DFT results

Crystal	Space group	System	Theory	Remark	Result
F⁻-induced Si–N bond scission in Si(NH2)F2-N(SiH3)2 (a cluster representing silicon nitride) in water	-	extra explicit waters: 3, etchant: 1 M, mechanism: associative	ωB97M-V/C-PCM//B3LYP-D4	this method missed its lab check; probably overstates the barrier, as another protonated group would leave first; ωB97M-V's Si-N barriers are far below those from measured etch rates	Gibbs energy barrier at 25 °C (largest rise from the reactants or any minimum reached first) 70.6 kJ/mol; log10 of the Eyring rate per bond in s⁻¹ (25 °C, 1 mol/L of etchant) 0.4
CH2NH2 adsorbed on Si-terminated NbSi2(10-12)	-	-	r2SCAN+rVV10//rev-vdW-DF2	the same calculation in rev-vdW-DF2 missed its lab check	formation energy (against CH4(g), NH3(g) and H2(g)) 0.15 eV
amorphous SiO2 with 4.1 OH per nm²	-	N atom (in C6H16NSi; bonded to 2 C and Si; accepting an H bond from O) of the adsorbed product of the step O-H* + SiMe3(NEt2) → O-SiMe2(NEt2)* + CH4, coverage 0.69 per nm²	r2SCAN ΔSCF on r2SCAN+rVV10 geometries	its lab check passed, but had no case like this; one small patch, and a learned potential made the glass; the surface is metastable, as it has a lower form; the product may have lower forms	core-level N 1s binding energy (from the vacuum level of the adsorbate-free surface, calibrated to one measured line) 404.08 eV
a 6-atom Pt cluster on bare MgO(100)	-	lowest form found, unreacted with the surface	r2SCAN+rVV10	this method missed its lab check; the program warned about an electronic state	energy to detach one atom as an isolated adatom 1.90 eV
HfCl4 adsorbed on amorphous HfO2 with 6.7 OH per nm²	-	coverage 0.84 per nm², intact	r2SCAN+rVV10	one small patch, and a learned potential made the glass	shortest bond from adsorbate Cl to surface Hf 2.75 Å; shortest bond from adsorbate Hf to surface O 2.13 Å; shortest hydrogen bond (O-H···Cl, from the surface's H to the acceptor) 2.24 Å; largest change in Hf-Cl bond length on adsorption 0.207 Å
CH3C(O)CHC(CH2)O on the Si-terminated (111) surface of NiSi2	-	-	r2SCAN+rVV10//rev-vdW-DF2	the same calculation in rev-vdW-DF2 missed its lab check	formation energy (against CH4(g), H2O(g) and H2(g)) 4.90 eV
zinc-blende GaAs	F-43m	vacancy of As next to interstitial H, charge -1, spin 1/2, about C1 symmetry, nucleus: As with 4 Ga at 2.44 to 2.49 Å, 2.49 Å from the atom with the most spin	HSE06	this charge is never the stable one; the isotropic part lacks core polarization; in a test radical the isotropic part was over 25% off the all-electron value	isotropic ⁷⁵As hyperfine coupling a 168 MHz; axial ⁷⁵As hyperfine coupling b (A∥ = a + 2b) 23.8 MHz
gaseous Mo(NH2O)(OH)Cl2	-	-	ωB97X-D3(BJ)	-	dipole moment 5.14 D
the reaction AlF* → Al* + F* on Al/Ni-terminated NiAl(110)	-	-	harmonic transition-state theory on r2SCAN+rVV10//rev-vdW-DF2	the same calculation in rev-vdW-DF2 missed its lab check on barriers	log10 of the forward rate constant in s⁻¹ (200 °C) -4.4; log10 of the forward rate constant in s⁻¹ (300 °C) -1.4; log10 of the forward rate constant in s⁻¹ (400 °C) 0.7; log10 of the backward rate constant in s⁻¹ (300 °C, per site at unit coverages) 11.8; log10 of the reaction probability per collision from the gas (300 °C) 0.0
reaction of HCl with InCl2(H2O)–AsH2 (model compound for InAs) that cleaves the In–As linkage in aqueous solution	-	microsolvated by 3 additional H2O, c(preassociated etchant) = 1 mol/L, entering ligand first adds to the metal center	PBE0-D3(BJ)/SMD//B3LYP-D4	this method missed its lab check; the change with temperature is unreliable; the metal has fewer neighbors than in many solids, so may react far more easily than its film; the metal may hold too few waters; ωB97M-V's barriers on metals are below measured ones	log10 of the Eyring rate per bond in s⁻¹ (80 °C, 1 mol/L of preassociated etchant) 5.9
Si2N2O	Cmc21	B on Si's site next to a vacancy of O, charge -1	r2SCAN	such values missed their lab check	initial-state N 1s binding-energy shift from the perfect crystal (mean over 2 atoms 1.9 Å from the defect's centre, the lower in value of 2 sorts there) -0.50 eV; initial-state N 1s binding-energy shift from the perfect crystal (one atom 1.9 Å from the defect's centre, the higher in value of 2 sorts there) -0.36 eV; initial-state N 1s binding-energy shift from the perfect crystal (one atom 3.2 Å from the defect's centre) -0.61 eV; initial-state N 1s binding-energy shift from the perfect crystal (mean over 2 atoms 3.4 Å from the defect's centre, the lower in value of 2 sorts there) -1.23 eV; initial-state N 1s binding-energy shift from the perfect crystal (one atom 3.4 Å from the defect's centre, the higher in value of 2 sorts there) -0.56 eV; initial-state N 1s binding-energy shift from the perfect crystal (one atom 3.8 Å from the defect's centre) -1.19 eV
pair of neutral S and Rb atoms in vacuum	-	lowest-energy electronic solution found	scalar-relativistic r2SCAN	-	energy of the next electron configuration found above the lowest (1 Å apart) 0.76 eV; energy of the next electron configuration found above the lowest (1.1 Å apart) 0.22 eV; energy of the next electron configuration found above the lowest (1.2 Å apart) 0.84 eV; energy of the next electron configuration found above the lowest (2.4 Å apart) 0.47 eV
amorphous In-Ga-Zn oxide (In:Ga:Zn = 1:3:2)	-	O atom (bonded to 1 In and 2 Ga at 1.84 to 2.11 Å), defect-free, quenched sample 5	LAK on r2SCAN geometries	such values missed their lab check; a learned potential made the glass	quadrupole coupling C_Q of ¹⁷O 5.12 MHz
SiO2/strained-Si0.75Ge0.25(001) (in-plane lattice constant of Si)	-	Si atom (bonded to 4 O at 1.60 to 1.63 Å; 3.1 Å from the defect's centre; 1.4 Å into the amorphous SiO2 from the interface) at interstitial H (charge -1; 3.3 Å into the amorphous SiO2 from the interface) in a stack	HSE06 ΔSCF	atoms' shifts narrowly missed their lab check; one small model of the interface; the alloy is an ordered stand-in; a bond of the stack has broken; the frozen core made Si's shifts 12% too large in test molecules	core-level Si 2p binding-energy shift (relative to the same atom without the defect) -0.32 eV
the aqueous cleavage of the Ge-H bond of GeH(SiH3)(OH)-H (a cluster model of SiGe) by HF	-	3 further explicit waters, etchant at 1 mol/L, associative path	LC-ωPBE-D3(BJ)/SMD//B3LYP-D4	this method missed its lab check; the change with temperature is unreliable; ωB97M-V's barriers for Ge and SiGe are far above those from measured etch rates	log10 of the Eyring rate per bond in s⁻¹ (80 °C, 1 mol/L of etchant) -7.9
scandium monosilicide	Cmcm, no. 63	Sc-rich by 0.2 at.%	r2SCAN + transition-state theory with r2SCAN vibrations	this method missed its lab check on diffusion in compounds; a lower path may exist	Arrhenius activation energy at 300 °C of the net-transport (not tracer) diffusivity of Si (along b) 3.79 eV; log10 of the net-transport (not tracer) diffusivity of Si in cm²/s at 100 °C (along b) -52.6; log10 of the net-transport (not tracer) diffusivity of Si in cm²/s at 300 °C (along b) -34.7; log10 of the net-transport (not tracer) diffusivity of Si in cm²/s at 400 °C (along b) -29.8; prefactor of the net-transport (not tracer) diffusivity of Si (along b) 0.04 cm²/s; activation volume of the net-transport (not tracer) diffusivity of Si (along b) 0.84 atomic volumes
the aqueous equilibrium [VO2(H2O)4]⁺ + C2H4O2 ⇌ [VO2(C2H4O2)(H2O)3]⁺ + H2O	-	ligand, in any protonation state: acetate	ωB97M-V/C-PCM//B3LYP-D4 with no outer waters	not checked against measurements, and ωB97M-V/SMD's mean absolute error on binding constants is 8.1 log units	log10 of the equilibrium constant at 25 °C 0.0
amorphous InGaZnO4 generated with a cooling rate of 3 K/ps	-	metal with a share of the trapped electrons at interstitial H (charge -1; with two electrons trapped on metals)	HSE06 on r2SCAN geometries	such values missed their lab check, which had only other elements; a learned potential made the glass; some sites may ionize in a larger cell; some sites aren't minima in HSE06; most sites include a lasting rearrangement of the glass; most sites are probably less stable than at charge +1	size of the quadrupole coupling C_Q of ¹¹⁵In (mean over 28 sites where that is In) 318 MHz; size of the quadrupole coupling C_Q of ¹¹⁵In (lowest of 28 sites where that is In) 112 MHz; size of the quadrupole coupling C_Q of ¹¹⁵In (highest of 28 sites where that is In) 526 MHz; scatter (1σ) of the size of the quadrupole coupling C_Q of ¹¹⁵In (over 28 sites where that is In) 98 MHz; size of the quadrupole coupling C_Q of ¹¹⁵In (mean over the 6 sites where it's bonded to 3 O) 327 MHz; size of the quadrupole coupling C_Q of ¹¹⁵In (mean over the 16 sites where it's bonded to 4 O) 341 MHz
gas-phase dissociative electron attachment e⁻ + CF2=CFCH=CH2 → CF2CFCHCH⁻ + H	-	parent molecule: 1,1,2-trifluoro-1,3-butadiene	CCSD(T)//ωB97X-D3(BJ)	not checked against measurements	thermochemical threshold energy at 0 K 3.36 eV
*CH3N → *CH2N + *H on Mo5Si3(110) (Si-terminated)	-	-	harmonic transition-state theory on optB88-vdW//rev-vdW-DF2	the same calculation in rev-vdW-DF2 missed its lab check on barriers	log10 of the forward rate constant in s⁻¹ (200 °C) 1.8; log10 of the forward rate constant in s⁻¹ (300 °C) 3.7; log10 of the forward rate constant in s⁻¹ (400 °C) 5.0; log10 of the backward rate constant in s⁻¹ (300 °C, per site at unit coverages) 5.9
aqueous cleavage of the Si-O bond of SiF2-O in the ring SiF2O(SiH2O)4 (a cluster model of SiO2) by OH⁻	-	extra explicit waters: 3, etchant: 1 M, mechanism: associative	ωB97M-V/SMD//B3LYP-D4	this method missed its lab check	electronic energy of the reactant complex relative to the separated reactants -36.1 kJ/mol; electronic energy of the intermediate relative to the separated reactants (adduct) -149.6 kJ/mol; electronic energy of the second transition state relative to the separated reactants (Si-O breaks) -75.5 kJ/mol; electronic energy of the product complex relative to the separated reactants -139.6 kJ/mol
SnO2:Se (P42/mnm, 2.08% of the O sublattice, [Se] = 1.1×10²¹ cm⁻³)	-	periodic array of neutral dopants, at the undoped r2SCAN lattice, site symmetry m, no spin-orbit coupling	r2SCAN	not checked against measurements; another form is close in energy, and other methods may prefer it	shift of the valence band edge on doping (aligned at the host's cores) -0.085 eV; spectral weight kept by the valence band edge 84 %; share of the valence band edge on Se 1.8 %; shift of the conduction band edge on doping (aligned at the host's cores) 0.124 eV; spectral weight kept by the conduction band edge 95 %; share of the conduction band edge on Se 2.5 %
gaseous V(O)H2	-	name: dihydridooxovanadium	binary-encounter-Bethe (BEB) theory on Hartree-Fock orbitals with an ωB97M-V threshold	not checked against measurements; its ionization threshold is unsure; Hartree-Fock's electronic state may differ from DFT's	total electron-impact ionization cross section at 10 eV 0.0718 Å²; total electron-impact ionization cross section at 12 eV 0.393 Å²; total electron-impact ionization cross section at 15 eV 1.14 Å²; total electron-impact ionization cross section at 20 eV 2.58 Å²; total electron-impact ionization cross section at 30 eV 4.38 Å²; total electron-impact ionization cross section at 50 eV 5.72 Å²
wurtzite GaN	-	(0001) film at +1% biaxial strain, uniform polarization reversal through the layered hexagonal structure	RPA@r2SCAN on r2SCAN+rVV10 geometries	not checked against measurements	switching barrier 544.1 meV per formula unit
β-Si3N4(0001) surface with 6.0 NH2/nm² and 6.0 NH/nm²	-	reaction N-H* + SiH3(NSi2H6) → N-SiH3* + disilazane (first ligand exchange), 1.50 nm² slab cell	transition-state theory on HSE06-D3(BJ)//r2SCAN+rVV10	r2SCAN+rVV10 missed its lab check on barriers; a higher saddle may lie on the way; a lower path may exist	log10 of the rate constant of crossing the barrier in s⁻¹ (from the adsorbed state, 300 °C) 3.9; log10 of the rate constant of crossing the barrier in s⁻¹ (from the adsorbed state, 400 °C) 5.0
a free-standing (101) film of 5 cation layers cut from tetragonal (P42/nmc) Hf0.5Zr0.5O2	-	indexed on a 3.6 × 3.6 × 5.2 Å cell, Hf and Zr in alternate planes, at +1.5% biaxial strain, bare	r2SCAN+rVV10	not checked against measurements; it may have no barrier to the lower form; only metastable	mean cation Bader charge in cation layer 1 (counted from the polarization's positive face) 2.65 e; mean cation Bader charge in cation layer 2 (counted from the polarization's positive face) 2.68 e; mean cation Bader charge in cation layer 3 (counted from the polarization's positive face) 2.68 e; mean cation Bader charge in cation layer 4 (counted from the polarization's positive face) 2.68 e; mean cation Bader charge in cation layer 5 (counted from the polarization's positive face) 2.64 e
Ge–Si bond scission in aqueous GeH2(SiH3)-SiH3, a molecular model of SiGe, by H2O with the aid of HF	-	direct mechanism with no adduct intermediate, 3 additional explicit waters, etchant concentration 1 mol/L	PBE0-D3(BJ)/SMD//B3LYP-D4	this method missed its lab check	Gibbs energy of the reactant complex relative to the separated reactants (25 °C) 29.1 kJ/mol; Gibbs energy of the transition state relative to the separated reactants (Si-F forms, Ge-O forms, Ge-Si breaks and H transfer, 25 °C) 185.0 kJ/mol; Gibbs energy of the product complex relative to the separated reactants (25 °C) 44.3 kJ/mol
amorphous Ga-Zn-O with Ga:Zn = 1:5	-	O atom (bonded to 1 Ga and 3 Zn; 2.90 Å from the defect) at interstitial H (charge -1; as H on metal; nearest metals Zn at 1.7 Å, Zn at 2.0 Å, Zn at 2.2 Å, Zn at 3.0 Å and Ga at 3.2 Å)	r2SCAN	such values missed their lab check; a learned potential made the glass; usually not the lowest form at this charge	quadrupole coupling C_Q of ¹⁷O 2.20 MHz; field-gradient asymmetry η 0.75
reaction Al(CH3CH(CH3)O)(N(CH3)2)2* → Al(N(CH3)2)2* + CH3CH(CH3)O* on Al-terminated Al3Ti(110)	-	-	optB88-vdW//rev-vdW-DF2	the same calculation in rev-vdW-DF2 missed its lab check	activation barrier from the adsorbed reactant 0.69 eV; energy of the transition state relative to the gas-phase reactant -2.38 eV
4H-silicon carbide	P63mc, no. 186	Ni-for-C substitution, 4H polytype, C(k) site, charge state 0, orientation-averaged	HSE06 (partly with r2SCAN force constants) + T-matrix and Boltzmann transport	the same calculation in r2SCAN missed its lab check; from a small supercell, whose images affect the defect strongly	lattice thermal conductivity at 300 K (1e17 defects/cm³) 464 W/(m K); lattice thermal conductivity at 300 K (1e18 defects/cm³) 415 W/(m K); lattice thermal conductivity at 300 K (1e19 defects/cm³) 281 W/(m K); lattice thermal conductivity at 300 K (1e20 defects/cm³) 120 W/(m K)
Mn in the Σ = 5 (310) symmetric tilt boundary of fcc Cu, tilt axis [001]	-	Cu-site substitution, solute areal density 4.95 nm⁻²	LDA	-	magnetic moment of the Mn solute 3.73 μB
pre-reaction complex of the gas-phase ligand exchange MoO2F2 + AlH3 → MoH(O)2F + AlH2F	-	S = 0	ωB97X-D3(BJ)	-	Al-F distance (bond that the reaction forms) 3.78 Å; Al-F Mayer bond order (bond that the reaction forms) 0.00